Relaxed structures from a DFT study of these cases:
- an Al vacancy with added 3 H near the interface of amorphous Al2O3 on amorphous InGaZnO4
- an Al vacancy near the interface of amorphous Al2O3 on amorphous InGaZnO4

They can include metastable forms and reference structures, such as a clean host or a free molecule. Learned potentials proposed many of the starting structures, and made any amorphous part.

A periodic cell (Al51Ga20H3In20O158Zn20), relaxed in r2SCAN:
272
Lattice="11 0 0 0 11 0 0 0 25.6374" pbc="T T T"
O 7.571 9.486 0.22
O 0.277 9.924 0.249
Ga 8.294 3.76 0.323
In 2.565 3.949 0.507
Zn 6.945 0.257 0.679
Zn 3.545 0.542 0.684
O 5.707 7.191 0.67
Ga 5.688 5.302 1.083
O 8.968 5.332 1.107
In 3.574 7.514 1.079
O 1.387 7.727 1.14
In 9.409 9.093 1.051
O 5.84 3.227 1.174
In 10.95 6.147 1.183
O 3.833 5.389 1.313
O 3.082 2.199 1.648
O 9.081 2.661 1.604
Zn 10.984 2.893 1.649
O 3.346 9.813 1.595
O 0.41 0.973 1.747
Zn 1.47 9.649 1.849
O 0.932 4.467 2.184
O 5.827 0.283 2.348
O 8.798 10.609 2.448
O 9.649 7.55 2.531
Ga 5.798 2.115 2.572
O 6.389 5.543 2.866
Zn 8.448 5.821 2.97
Ga 10.372 0.296 3.091
O 4.293 7.692 3.084
Ga 2.843 2.014 3.445
Zn 8.858 2.874 3.508
O 0.407 9.729 3.503
In 4.267 9.87 3.494
O 1.049 6.704 3.698
O 7.164 2.091 3.816
O 4.596 2.675 3.89
Zn 4.989 4.686 3.981
Ga 1.329 4.863 3.981
Ga 10.742 7.979 3.967
In 7.378 10.91 4.109
O 2.899 0.349 4.166
O 9.381 4.542 4.252
Zn 2.872 7.103 4.263
In 6.031 7.311 4.283
O 1.628 2.998 4.359
O 6.028 9.376 4.45
O 10.109 1.464 4.485
O 3.203 5.175 4.563
O 7.942 6.876 4.955
O 2.951 8.818 5.116
Zn 1.597 10.174 5.063
O 8.784 10.046 5.434
Ga 5.73 2.416 5.494
O 6.184 4.225 5.529
Zn 0.14 2.938 5.662
O 10.667 8.115 5.766
O 6.592 0.875 5.916
O 0.859 4.903 5.913
In 8.304 4.984 5.955
O 5.054 6.803 6.105
In 2.806 4.047 6.388
In 9.78 0.519 6.466
O 4.158 2.331 6.574
In 8.679 8.22 6.553
Zn 0.296 6.536 6.756
O 0.817 10.723 6.755
In 3.872 8.279 6.92
O 9.754 2.607 7.031
Zn 2.768 0.913 7.096
O 1.522 2.508 7.17
Zn 5.669 5.367 7.346
O 4.126 10.382 7.299
O 9.402 6.3 7.367
O 1.738 7.679 7.625
In 6.353 10.804 7.634
O 7.043 8.785 7.718
O 7.471 4.418 7.778
O 4.011 4.501 8.042
Ga 0.817 9.289 7.957
O 8.449 0.393 8.113
In 8.107 2.544 8.486
Ga 4.429 2.697 8.536
O 6.099 1.889 8.609
O 10.135 9.034 8.704
In 0.257 3.029 8.773
Zn 8.538 5.548 9.032
O 4.212 8.285 9.001
O 3.352 1.166 9.101
O 5.998 6.062 9.229
Ga 3.898 10.177 9.234
O 1.98 9.758 9.384
O 10.982 1.127 9.573
O 9.466 3.825 9.636
Zn 2.296 7.561 9.581
In 6.358 8.114 9.576
O 5.734 10.39 9.708
In 9.393 10.895 9.95
O 1.677 3.891 10.017
Zn 1.7 0.54 10.104
Ga 4.741 5.263 10.292
O 8.388 7.06 10.278
Ga 10.037 7.921 10.294
O 4.578 3.395 10.375
O 0.527 6.893 10.382
Zn 6.129 1.23 10.498
O 8.094 1.498 10.532
O 3.255 6.375 10.751
Ga 2.932 3.04 11.161
O 9.878 9.447 11.372
In 9.135 2.902 11.639
In 1.205 5.295 11.58
O 2.268 1.427 11.692
O 6.057 8.336 11.669
O 3.568 9.366 11.744
Ga 4.378 7.463 11.917
O 5.436 5.811 12.007
Zn 7.431 6.345 12.005
O 5.284 0.993 12.171
O 10.988 3.432 12.325
Zn 5.37 10.084 12.299
O 8.098 4.526 12.4
O 2.785 4.215 12.563
O 10.205 0.851 12.685
Ga 0.915 1.569 12.884
Ga 10.63 9.954 13.038
O 0.762 8.382 13.245
Ga 2.511 9.149 13.237
Zn 4.356 4.858 13.438
O 0.376 5.625 13.519
O 3.456 7.417 13.487
Ga 5.874 1.842 13.633
O 7.753 2.07 13.637
O 8.14 7.286 13.594
O 1.374 10.764 13.754
O 5.765 3.627 13.909
Al 7.612 3.911 13.985
Al 10.981 4.004 14.124
O 6.308 10.11 14.149
O 0.876 2.477 14.413
Al 0.638 7.068 14.426
Ga 7.124 8.505 14.402
H 7.665 6.164 14.509
O 9.502 10.056 14.495
H 9.354 7.243 14.612
In 9.273 1.177 14.818
O 9.337 3.656 14.843
O 7.231 5.378 14.995
O 3.081 9.3 15.072
O 4.079 5.695 15.344
O 10.107 7.397 15.292
Al 3.646 7.538 15.316
O 5.254 1.39 15.366
O 5.711 7.588 15.421
Al 1.841 10.463 15.541
O 1.911 6.785 15.572
Al 6.165 10.919 15.746
O 3.016 3.411 15.831
Al 5.742 5.763 15.945
Al 9.745 9.06 15.938
O 0.59 4.298 16.012
Al 2.401 5.083 16.037
Al 1.378 2.53 16.119
O 7.787 0.452 16.229
O 8.016 8.658 16.164
O 2.184 0.976 16.282
O 0.405 9.671 16.334
Al 4.564 2.76 16.377
O 10.506 1.882 16.555
Al 9.775 3.57 16.684
O 5.686 4.113 16.794
H 9.082 5.99 16.752
O 5.507 9.751 16.883
Al 6.547 8.211 17.03
O 8.95 5.154 17.216
O 8.05 2.903 17.293
O 3.843 7.674 17.284
O 6.624 6.364 17.481
Al 7.227 4.434 17.626
O 2.681 10.171 17.736
Al 7.869 1.233 17.808
O 2.435 5.249 17.811
O 4.263 1.923 17.901
Al 4.13 9.307 17.859
Al 2.607 1.038 18.132
O 1.528 2.599 18.052
Al 0.928 9.601 18.061
Al 2.671 6.886 18.363
O 10.314 3.543 18.517
Al 10.858 1.805 18.637
O 1.317 7.964 18.557
O 10.149 9.115 18.594
O 6.468 0.568 18.66
Al 1.137 4.316 18.674
O 0.824 0.222 18.827
O 9.283 0.859 18.791
O 6.801 8.506 18.775
O 0.111 5.762 18.958
Al 7.211 6.782 19.215
Al 9.455 5.044 19.286
Al 10.668 7.465 19.317
O 7.479 4.749 19.368
O 8.943 6.828 19.395
Al 5.084 1.53 19.463
O 4.546 9.337 19.638
Al 9.448 10.337 19.674
Al 6.368 9.992 19.803
O 3.31 0.9 19.885
O 3.44 6.741 19.949
O 0.443 1.938 20.447
O 1.895 4.244 20.351
O 5.933 6.392 20.39
O 5.963 2.81 20.46
O 7.967 10.224 20.544
Al 0.958 0.216 20.718
Al 6.142 4.624 20.809
Al 4.832 7.775 20.756
O 5.534 0.362 20.881
O 2.053 9.772 20.861
Al 3.743 10.488 20.948
O 9.777 4.689 20.994
O 0.095 7.495 21.043
Al 2.946 5.484 21.081
O 10.426 10.393 21.098
Al 1.303 3.003 21.488
O 6.188 8.788 21.479
O 4.372 4.584 21.657
Al 6.578 1.658 21.822
Al 0.057 5.789 21.849
Al 1.654 8.19 21.794
O 3.601 8.243 22.019
O 1.824 6.293 22.174
Al 7.577 9.625 22.156
O 8.246 2.342 22.262
O 7.178 4.859 22.32
Al 8.851 4.187 22.421
O 0.988 0.493 22.538
O 2.699 2.453 22.502
O 0.475 3.995 22.661
O 3.855 10.929 22.768
Al 4.136 3.376 22.931
Al 10.599 10.258 22.882
O 6.965 0.109 23.021
O 9.051 9.087 23.003
O 5.603 2.406 23.136
O 9.783 5.944 23.12
Al 2.462 0.858 23.313
O 0.764 8.882 23.292
O 5.016 6.441 23.628
Al 4.137 7.911 23.645
Al 6.572 5.767 23.725
Al 9.273 7.472 23.776
Al 5.333 10.828 23.755
Al 8.693 1.723 23.88
O 9.991 0.538 24.2
O 9.313 3.541 24.209
O 7.573 7.173 24.201
Al 0.1 3.948 24.344
O 5.349 9.125 24.265
O 4.052 3.481 24.697
O 2.821 8.053 24.773
O 2.143 0.54 24.974
Al 5.705 2.646 25.028
Al 1.04 8.406 25.025
O 6.696 4.614 25.108
O 5.188 0.815 25.238
O 7.495 1.957 25.188
O 0.99 5.163 25.23
O 10.264 7.674 25.238
Al 6.552 8.227 25.213
O 0.584 2.586 25.353
Al 0.44 0.753 25.514

A periodic cell (Al51Ga20H3In20O158Zn20), relaxed in r2SCAN:
272
Lattice="11 0 0 0 11 0 0 0 25.6374" pbc="T T T"
O 7.588 9.487 0.225
O 0.276 9.915 0.242
Ga 8.284 3.736 0.329
In 2.567 3.943 0.509
O 5.707 7.183 0.646
Zn 6.914 0.244 0.667
Zn 3.556 0.528 0.674
Ga 5.693 5.299 1.087
O 8.973 5.312 1.084
In 3.578 7.513 1.08
O 1.39 7.715 1.12
In 9.417 9.089 1.082
O 5.864 3.217 1.179
In 10.953 6.134 1.164
O 3.839 5.386 1.31
O 3.083 2.189 1.628
O 9.062 2.641 1.619
O 3.354 9.789 1.572
Zn 10.966 2.872 1.655
O 0.396 0.953 1.755
Zn 1.479 9.639 1.839
O 0.927 4.447 2.167
O 5.786 0.273 2.3
O 9.665 7.513 2.525
O 8.823 10.552 2.542
Ga 5.813 2.088 2.572
O 6.404 5.544 2.864
Zn 8.455 5.785 2.951
Ga 10.399 0.282 3.141
O 4.338 7.693 3.082
Ga 2.863 1.999 3.428
Zn 8.859 2.823 3.537
O 0.429 9.697 3.495
In 4.319 9.873 3.46
O 1.097 6.69 3.668
O 7.163 2.025 3.833
O 4.611 2.658 3.884
Zn 5.011 4.674 3.987
Ga 1.346 4.846 3.957
Ga 10.771 7.939 3.955
O 2.921 0.326 4.126
O 9.345 4.519 4.241
In 7.463 10.906 4.24
O 1.64 2.975 4.34
Zn 2.914 7.094 4.267
In 6.071 7.324 4.301
O 6.075 9.395 4.444
O 10.097 1.432 4.538
O 3.215 5.159 4.546
O 7.964 6.894 5.001
Zn 1.632 10.146 5.029
O 3.002 8.81 5.117
Ga 5.724 2.385 5.512
O 6.185 4.192 5.525
Zn 0.11 2.883 5.632
O 8.819 10.083 5.632
O 10.699 8.078 5.745
O 0.836 4.864 5.865
O 6.646 0.9 6.016
In 8.284 4.981 5.951
O 5.072 6.782 6.103
In 2.78 4.005 6.344
O 4.125 2.293 6.551
In 8.739 8.215 6.649
In 9.829 0.494 6.733
Zn 0.316 6.496 6.727
O 0.897 10.703 6.74
In 3.921 8.273 6.925
Zn 2.748 0.875 7.069
O 9.71 2.607 7.055
O 1.484 2.494 7.15
O 4.172 10.367 7.321
Zn 5.631 5.349 7.368
O 9.431 6.241 7.367
O 1.794 7.615 7.591
In 6.392 10.802 7.734
O 7.423 4.431 7.779
O 7.019 8.765 7.762
Ga 0.856 9.219 7.879
O 3.961 4.475 8.011
O 8.431 0.4 8.362
In 8.039 2.559 8.506
Ga 4.352 2.689 8.525
O 10.14 8.902 8.47
O 6.026 1.9 8.629
In 0.229 3.068 8.745
Zn 8.506 5.538 9.008
O 4.198 8.277 9.027
O 3.3 1.148 9.073
Ga 3.875 10.171 9.234
O 5.92 6.034 9.272
O 10.922 1.078 9.363
O 1.955 9.724 9.354
O 9.444 3.856 9.615
Zn 2.275 7.546 9.566
In 6.312 8.091 9.604
O 5.674 10.405 9.821
Zn 1.621 0.532 9.994
O 1.619 3.943 10.003
Ga 9.969 7.929 10.062
O 8.33 7.057 10.22
Ga 4.678 5.241 10.344
In 9.352 0.219 10.381
O 4.473 3.374 10.396
O 0.479 6.964 10.389
Zn 5.98 1.337 10.534
O 7.921 1.748 10.63
O 3.192 6.367 10.778
Ga 2.793 3.046 11.174
O 9.71 9.377 11.256
O 2.116 1.415 11.607
In 9.115 3.109 11.64
In 1.155 5.368 11.606
O 6.044 8.28 11.746
O 3.542 9.321 11.78
Zn 7.391 6.468 12.008
Ga 4.296 7.454 11.967
O 5.368 5.814 12.058
O 5.219 1.02 12.239
O 10.929 3.678 12.29
Zn 5.335 10.096 12.273
O 10.072 1 12.438
O 8.049 4.69 12.461
O 2.72 4.205 12.59
Ga 0.864 1.261 12.908
Ga 9.908 9.055 13.052
Ga 2.406 9.173 13.237
O 0.624 8.342 13.334
Zn 4.304 4.813 13.441
O 8.469 7.753 13.382
O 3.283 7.385 13.498
O 0.434 5.667 13.635
Ga 5.877 1.883 13.658
O 7.748 2.129 13.668
O 1.553 10.78 13.799
O 5.774 3.679 13.982
Al 7.62 3.953 14.003
Al 10.987 4.012 14.082
O 6.343 10.141 14.129
O 0.714 2.368 14.342
Ga 7.15 8.533 14.391
O 9.562 10.073 14.544
Al 0.682 7.071 14.566
In 9.325 1.185 14.72
O 9.335 3.733 14.842
H 9.451 7.277 14.853
O 7.243 5.4 15.045
O 3.106 9.269 15.09
H 7.977 6.004 15.163
O 4.068 5.709 15.336
Al 3.616 7.538 15.311
O 5.286 1.406 15.39
O 5.756 7.582 15.352
O 10.17 7.421 15.515
Al 1.914 10.48 15.543
O 1.928 6.799 15.72
Al 6.206 10.934 15.732
O 3.012 3.395 15.768
O 0.619 4.259 15.977
Al 2.405 5.057 16.046
Al 5.708 5.777 15.966
Al 1.349 2.505 16.057
O 8.03 8.634 16.144
Al 9.77 9.153 16.117
O 7.843 0.444 16.204
O 2.216 1 16.283
O 0.471 9.72 16.331
Al 4.559 2.77 16.368
O 10.498 1.882 16.539
Al 9.772 3.564 16.669
O 5.657 4.139 16.816
H 9.223 6.034 16.896
O 5.534 9.751 16.851
Al 6.553 8.217 17.014
O 8.96 5.162 17.214
O 8.041 2.922 17.27
O 3.905 7.668 17.288
O 6.627 6.38 17.463
Al 7.215 4.444 17.625
O 2.727 10.195 17.73
Al 7.886 1.244 17.777
O 2.469 5.221 17.819
Al 4.165 9.314 17.845
O 4.269 1.957 17.902
O 1.526 2.6 18.036
Al 0.992 9.62 18.037
Al 2.628 1.07 18.124
Al 2.686 6.881 18.334
O 10.117 9.122 18.443
O 10.313 3.536 18.506
O 1.332 7.978 18.535
O 6.479 0.578 18.627
Al 10.868 1.804 18.622
Al 1.144 4.307 18.663
O 0.831 0.216 18.815
O 9.291 0.86 18.767
O 6.816 8.516 18.755
O 0.109 5.763 18.881
Al 7.218 6.793 19.209
Al 9.46 5.041 19.268
Al 10.684 7.459 19.265
Al 5.102 1.545 19.449
O 7.484 4.768 19.357
O 8.956 6.84 19.358
O 4.562 9.346 19.624
Al 9.46 10.326 19.624
Al 6.38 10 19.789
O 3.322 0.916 19.874
O 3.433 6.748 19.936
O 1.872 4.255 20.35
O 0.446 1.932 20.433
O 5.98 2.822 20.444
O 5.933 6.401 20.374
O 7.988 10.218 20.514
Al 0.968 0.209 20.698
Al 4.833 7.782 20.748
Al 6.141 4.633 20.809
O 2.073 9.772 20.835
O 5.552 0.373 20.857
Al 3.755 10.502 20.929
O 9.787 4.704 20.973
O 0.118 7.489 20.989
O 10.448 10.349 21.046
Al 2.943 5.489 21.069
Al 1.292 3.002 21.484
O 6.198 8.797 21.455
O 4.366 4.579 21.638
Al 6.589 1.672 21.813
Al 0.062 5.797 21.838
Al 1.667 8.191 21.774
O 3.608 8.243 22.01
Al 7.586 9.631 22.134
O 8.258 2.348 22.247
O 1.823 6.295 22.168
O 7.187 4.867 22.309
Al 8.866 4.199 22.413
O 0.989 0.479 22.512
O 2.69 2.455 22.497
O 0.454 3.987 22.654
O 3.86 10.936 22.745
Al 4.132 3.378 22.925
Al 10.601 10.247 22.854
O 6.969 0.113 22.995
O 9.056 9.085 22.978
O 5.607 2.419 23.118
O 9.781 5.958 23.095
Al 2.458 0.852 23.302
O 0.764 8.871 23.27
O 5.02 6.436 23.593
Al 4.145 7.907 23.639
Al 6.575 5.765 23.723
Al 5.338 10.828 23.734
Al 9.272 7.477 23.773
Al 8.704 1.727 23.869
O 9.995 0.53 24.173
O 9.312 3.544 24.202
O 7.575 7.175 24.195
O 5.362 9.125 24.25
Al 0.099 3.928 24.345
O 4.053 3.48 24.69
O 2.825 8.051 24.76
O 2.14 0.53 24.961
Al 5.71 2.653 25.02
Al 1.042 8.4 25.013
O 6.687 4.604 25.097
O 5.186 0.819 25.207
O 7.498 1.951 25.172
O 0.997 5.147 25.213
O 10.263 7.674 25.231
Al 6.563 8.232 25.21
O 0.568 2.567 25.355
Al 0.438 0.739 25.516

A periodic cell (Al51Ga20H3In20O158Zn20), relaxed in r2SCAN:
272
Lattice="11 0 0 0 11 0 0 0 25.6374" pbc="T T T"
O 7.581 9.481 0.216
O 0.286 9.911 0.238
Ga 8.306 3.753 0.32
In 2.577 3.939 0.499
Zn 6.946 0.25 0.678
Zn 3.559 0.532 0.674
O 5.714 7.189 0.67
Ga 5.694 5.298 1.08
O 8.971 5.327 1.11
In 3.58 7.509 1.077
O 1.393 7.714 1.133
In 9.415 9.084 1.053
O 5.845 3.22 1.176
In 10.953 6.138 1.179
O 3.84 5.383 1.311
O 3.081 2.189 1.645
O 9.086 2.658 1.612
Zn 10.99 2.881 1.643
O 3.343 9.806 1.594
O 0.407 0.957 1.743
Zn 1.466 9.635 1.846
O 0.932 4.459 2.184
O 5.819 0.276 2.344
O 9.638 7.54 2.538
O 8.795 10.591 2.464
Ga 5.797 2.107 2.575
O 6.384 5.54 2.872
Zn 8.441 5.807 2.97
Ga 10.368 0.291 3.094
O 4.283 7.686 3.092
Ga 2.834 2.008 3.442
Zn 8.852 2.863 3.515
O 0.398 9.716 3.503
In 4.263 9.865 3.493
O 1.034 6.698 3.707
O 7.16 2.073 3.823
O 4.588 2.663 3.893
Zn 4.977 4.676 3.98
Ga 1.322 4.854 3.982
Ga 10.724 7.971 3.979
In 7.372 10.906 4.128
O 2.892 0.342 4.163
O 9.349 4.537 4.266
Zn 2.857 7.1 4.266
In 6.016 7.303 4.296
O 1.618 2.987 4.368
O 10.097 1.449 4.496
O 6.022 9.37 4.453
O 3.192 5.17 4.568
O 7.914 6.868 4.997
O 2.936 8.81 5.131
Zn 1.588 10.173 5.056
Ga 5.697 2.405 5.513
O 6.16 4.211 5.534
O 8.75 10.046 5.485
Zn 0.11 2.933 5.671
O 10.63 8.104 5.78
O 6.572 0.874 5.941
O 0.837 4.895 5.908
In 8.267 4.961 5.973
O 5.038 6.804 6.126
In 2.778 4.035 6.393
In 9.746 0.53 6.504
O 4.124 2.319 6.591
In 8.639 8.214 6.585
O 0.796 10.724 6.743
Zn 0.264 6.518 6.753
In 3.843 8.263 6.941
O 9.697 2.62 7.028
Zn 2.727 0.914 7.094
O 1.478 2.51 7.184
O 4.124 10.371 7.296
Zn 5.634 5.371 7.371
O 9.377 6.286 7.396
O 1.702 7.667 7.634
In 6.34 10.796 7.665
O 7.408 4.411 7.803
O 7.015 8.78 7.788
Ga 0.775 9.282 7.929
O 3.982 4.495 8.044
O 8.417 0.388 8.161
In 8.061 2.53 8.521
Ga 4.382 2.694 8.574
O 6.046 1.861 8.653
O 10.094 9.045 8.695
In 0.227 3.046 8.803
Zn 8.508 5.506 9.036
O 4.163 8.297 9.042
O 3.305 1.143 9.097
Ga 3.848 10.196 9.203
O 5.913 6.092 9.266
O 1.932 9.759 9.355
O 10.919 1.111 9.543
O 9.417 3.8 9.644
Zn 2.22 7.589 9.604
In 6.278 8.127 9.651
O 5.677 10.348 9.789
O 1.632 3.943 10.022
In 9.345 10.908 10.039
Zn 1.633 0.526 10.102
Ga 9.947 7.9 10.21
Ga 4.657 5.27 10.314
O 8.285 7.041 10.259
O 4.479 3.411 10.396
O 0.46 6.939 10.435
Zn 6.095 1.215 10.549
O 8.036 1.494 10.572
O 3.181 6.386 10.759
Ga 2.811 3.056 11.204
O 9.664 9.343 11.386
O 2.156 1.425 11.678
In 9.204 2.825 11.685
In 1.132 5.354 11.674
O 3.335 9.295 11.799
O 5.414 5.892 12.01
Zn 7.474 6.22 11.958
Ga 4.202 7.469 11.97
O 5.875 8.459 11.967
O 5.135 1.139 12.179
O 10.952 3.655 12.282
O 8.095 4.475 12.377
Zn 4.934 10.265 12.367
O 2.766 4.261 12.574
O 10.1 1.04 12.702
Ga 0.913 1.255 13.006
Ga 9.766 8.931 13.209
O 8.273 7.689 13.319
Ga 2.241 9.056 13.308
Zn 4.338 4.851 13.433
O 3.241 7.329 13.502
O 0.506 8.247 13.472
Ga 5.852 1.9 13.644
O 7.712 2.055 13.678
O 0.405 5.631 13.703
Ga 6.661 8.454 13.764
O 1.563 10.746 13.847
O 5.799 3.701 13.937
Al 7.668 3.883 13.981
Al 0.01 3.964 14.082
O 6.229 10.2 14.062
O 0.936 2.461 14.35
H 7.956 6.159 14.675
O 9.573 9.982 14.682
In 9.307 1.091 14.756
O 9.369 3.626 14.827
Al 0.496 6.983 14.77
O 7.333 5.446 14.89
O 3.131 9.235 15.083
O 5.768 7.593 15.234
O 4.112 5.708 15.334
Al 3.591 7.504 15.315
O 5.276 1.411 15.37
Al 1.995 10.487 15.575
O 1.941 6.764 15.73
Al 6.197 10.926 15.683
O 3.065 3.414 15.806
Al 5.799 5.753 15.843
O 10.175 7.359 15.829
H 8.462 7.726 15.915
Al 1.416 2.508 16.081
O 0.634 4.246 16.055
Al 2.434 5.052 16.066
O 7.814 0.405 16.212
Al 9.931 9.072 16.244
O 2.316 1.014 16.297
O 8.114 8.554 16.311
Al 4.608 2.778 16.368
O 0.583 9.755 16.38
O 10.565 1.846 16.532
Al 9.829 3.532 16.663
O 5.773 4.121 16.699
H 9.336 5.973 16.751
O 5.542 9.746 16.803
Al 6.498 8.201 16.94
O 9.011 5.14 17.167
O 8.091 2.885 17.27
O 3.95 7.673 17.284
O 6.641 6.382 17.371
Al 7.29 4.434 17.564
Al 7.901 1.214 17.775
O 2.518 5.214 17.839
O 2.802 10.22 17.765
O 4.338 2 17.922
Al 4.219 9.311 17.864
Al 2.698 1.094 18.137
O 1.572 2.588 18.056
Al 1.083 9.632 18.072
Al 2.732 6.877 18.33
O 10.171 9.13 18.425
O 10.348 3.522 18.509
O 6.499 0.553 18.64
Al 10.901 1.79 18.614
Al 1.168 4.302 18.648
O 1.388 7.981 18.554
O 6.751 8.497 18.714
O 0.872 0.214 18.845
O 9.318 0.84 18.758
O 0.144 5.759 18.886
Al 7.229 6.789 19.14
Al 9.484 5.05 19.223
Al 10.71 7.457 19.223
O 7.499 4.779 19.301
O 8.971 6.85 19.308
Al 5.152 1.55 19.463
O 4.579 9.355 19.649
Al 9.496 10.312 19.615
Al 6.401 9.984 19.782
O 3.38 0.937 19.885
O 3.472 6.745 19.936
O 1.892 4.251 20.348
O 0.457 1.928 20.446
O 5.971 6.401 20.353
O 6.026 2.827 20.456
O 8.018 10.161 20.493
Al 0.977 0.213 20.714
Al 4.862 7.776 20.747
Al 6.178 4.641 20.786
O 2.099 9.787 20.849
O 5.598 0.374 20.877
O 9.784 4.724 20.945
Al 3.784 10.514 20.933
O 0.125 7.507 20.964
Al 2.962 5.486 21.058
O 10.461 10.349 21.056
Al 1.303 3.01 21.479
O 6.214 8.789 21.474
O 4.39 4.584 21.639
Al 6.617 1.676 21.822
Al 0.061 5.815 21.796
Al 1.679 8.19 21.758
O 3.621 8.225 22.011
O 1.824 6.292 22.146
Al 7.609 9.625 22.128
O 8.285 2.351 22.257
O 7.21 4.865 22.304
Al 8.897 4.205 22.4
O 0.999 0.472 22.532
O 2.697 2.462 22.503
O 0.434 3.979 22.642
O 3.883 10.943 22.752
Al 4.15 3.376 22.917
Al 10.616 10.239 22.858
O 7.004 0.11 23.008
O 9.072 9.084 22.989
O 5.623 2.411 23.127
O 9.798 5.96 23.081
Al 2.475 0.854 23.303
O 0.775 8.858 23.268
O 5.038 6.436 23.625
Al 4.152 7.904 23.638
Al 6.593 5.758 23.716
Al 5.363 10.828 23.738
Al 9.285 7.471 23.767
Al 8.715 1.726 23.878
O 10.008 0.532 24.187
O 9.323 3.553 24.218
O 7.59 7.166 24.202
Al 0.112 3.936 24.338
O 5.362 9.124 24.255
O 4.064 3.476 24.686
O 2.833 8.045 24.768
O 2.155 0.53 24.964
Al 5.72 2.647 25.023
Al 1.05 8.393 25.01
O 6.702 4.606 25.104
O 5.205 0.811 25.225
O 7.511 1.955 25.184
O 1.001 5.152 25.224
O 10.273 7.664 25.232
Al 6.561 8.22 25.205
O 0.596 2.575 25.349
Al 0.45 0.74 25.503
